DFT results

formula & space group & case & method & remark & substitution energy E$_{sub}$ [eV] \\
\hline
Ge$_{7}$S$_{2}$Te$_{5}$ & Cm & arsenic-for-tellurium substitution (site 3 of 5), substituted fraction x = 1/15 & vdW-DF & doubtful: it includes the strain energy of another functional's geometry & 0.83 \\
Mn$_{2}$CoSn & F$\bar{4}$3m & chromium-for-manganese substitution (next to 4 Mn and 4 Sn), substituted fraction x = 1/16 & MACE-MPA-0 (machine-learned potential) & - & 0.12 \\
Sr$_{2}$In$_{3}$ & C2/m & mercury-for-indium substitution (9-fold site), substituted fraction x = 1/18 & hybrid DFT (HSE06) & doubtful: it includes the strain energy of another functional's geometry & -0.04 \\
tetragonal WO$_{3}$ & P4/ncc & aluminum-for-tungsten substitution, substituted fraction x = 1/8 & DFT (PBEsol) & doubtful: the cell isn't fully relaxed & 4.65 \\
Sn$_{3}$GeSSe$_{7}$ & P3m1 & tellurium-for-selenium substitution (site 7 of 7), substituted fraction x = 1/28 & rVV10 & - & 0.54 \\
CaZn$_{3}$Al & I4mm & nickel-for-zinc substitution (4-fold site), substituted fraction x = 1/15 & AM05 & doubtful: it includes the strain energy of another functional's geometry & -0.15 \\
Pd$_{2}$AuSnSb & P3m1 & gallium-for-tin substitution, substituted fraction x = 1/6 & optB88-vdW & doubtful: it includes the strain energy of another functional's geometry & -0.67 \\
monoclinic LaTaO$_{4}$ & - & cadmium-for-tantalum substitution, substituted fraction x = 1/4 & DFT (PBEsol) & - & 11.89 \\